Simulation summary

RhNi$_{4}$Co$_{5}$ in P1 by r2SCAN → plasma frequency 5.43 eV, rms Fermi velocity 3.67 ×10⁵ m/s, resistivity times mean free path 9.14 ×10⁻¹⁶ Ω m², lowest plasma frequency 5.13 eV, highest plasma frequency 5.68 eV, resistivity times mean free path along best axis 7.85 ×10⁻¹⁶ Ω m²